According to HSE06 on r2SCAN+rVV10 geometries, a vacuum-separated HfO2 (001) slab containing 2 cation planes and constructed from the non-centrosymmetric orthorhombic structure (space group Pca2_1) (polar along c, each face carrying 2 H2O per 26 Å² cell, with 1 H⁺ fewer on the positive face and 1 more on the negative face) (remark: not checked against measurements; sensitive to the arrangement of H; the k-mesh can miss a band edge) has a depth of the bulk conduction band minimum below the vacuum level of the positive polar face of 0.60 eV and a χ (bulk CBM, P⁻ surface) of 0.72 eV.